DFT results

C13H8Cu2N2O5 (C2/c) by r2SCAN+rVV10 -> hole density of states mass 14 m_e, effective density of valence states at 300 K 1.3e+21 per cm³, distance to the next valence band 0.00 eV
monoclinic BSeF (Pm, monoclinic) by r2SCAN+rVV10 -> hole density of states mass 1.6 m_e, effective density of valence states at 300 K 4.9e+19 per cm³, distance to the next valence band 0.80 eV
TiSn2Se6 (C2/m) by r2SCAN+rVV10 -> hole density of states mass 1.0 m_e, effective density of valence states at 300 K 2.5e+19 per cm³, distance to the next valence band 0.04 eV
monoclinic MnAuCl₄ (C2/c, monoclinic) by r2SCAN+U+rVV10 -> hole density of states mass 10 m_e, effective density of valence states at 300 K 8.4e+20 per cm³, distance to the next valence band of its spin 0.00 eV
TaAsO4 (C2/m) by r2SCAN+rVV10 -> hole density of states mass 4.3 m_e, effective density of valence states at 300 K 2.3e+20 per cm³, distance to the next valence band 0.27 eV
monoclinic CuBrCl (Cm, monoclinic) by r2SCAN+rVV10 -> hole density of states mass 6.6 m_e, effective density of valence states at 300 K 4.3e+20 per cm³, distance to the next valence band of its spin 0.11 eV
frolovite (calcium metaborate tetrahydrate) by r2SCAN+rVV10 -> hole density of states mass 6.0 m_e, effective density of valence states at 300 K 3.7e+20 per cm³, distance to the next valence band 0.50 eV
orthorhombic Te₂SO₇ (Pmn2₁, orthorhombic) by r2SCAN+rVV10 -> hole density of states mass 2.7 m_e, effective density of valence states at 300 K 1.1e+20 per cm³, distance to the next valence band 0.14 eV
triclinic AuGaI₃Br (P1, triclinic) by r2SCAN+rVV10 -> hole density of states mass 3.4 m_e, effective density of valence states at 300 K 1.6e+20 per cm³, distance to the next valence band 0.43 eV
monoclinic RbTlZrS₃ (P2₁/m, monoclinic) by r2SCAN+rVV10 -> hole density of states mass 0.98 m_e, effective density of valence states at 300 K 2.4e+19 per cm³, distance to the next valence band 0.45 eV